| Formula | Functional | Result |
|---|---|---|
| SrTa<sub>2</sub>O<sub>6</sub>(100) [Pnma] grown on CdZnTe<sub>2</sub>(100) [P-4m2] [zincblende (110)], coincidence cell 2 | r2SCAN+rVV10 with HSE06 band edges | valence band offset E<sub>v</sub>(SrTa<sub>2</sub>O<sub>6</sub>) − E<sub>v</sub>(CdZnTe<sub>2</sub>) -3.51 eV; conduction band offset E<sub>c</sub>(SrTa<sub>2</sub>O<sub>6</sub>) − E<sub>c</sub>(CdZnTe<sub>2</sub>) -0.239 eV |
| CuInSe<sub>2</sub>(110) [I-42d] grown on ScNiSb(110) [F-43m] | r2SCAN+rVV10 with HSE06 band edges | valence band offset E<sub>v</sub>(CuInSe<sub>2</sub>) − E<sub>v</sub>(ScNiSb) -0.786 eV; conduction band offset E<sub>c</sub>(CuInSe<sub>2</sub>) − E<sub>c</sub>(ScNiSb) -0.405 eV |